Calculated properties

As1 B4 P3 [I-42m], -3% uniaxial strain along [001] | QSGW | calculated electronic band gap: 1.55 eV
Hf3 S4 Se4 Ti1 [P-3m1] | r2SCAN-L (remark: doubtful: the gap is so narrow that the bands may be crossed or inverted) | calculated electronic band gap: 0.08 eV
lead zirconium oxide PbZrO3 [R-3] | PBE0-1/3 | calculated electronic band gap: 5.16 eV
cadmium zirconium selenide CdZr3Se [Cmcm] | HSE06 | calculated electronic band gap: 0.00 eV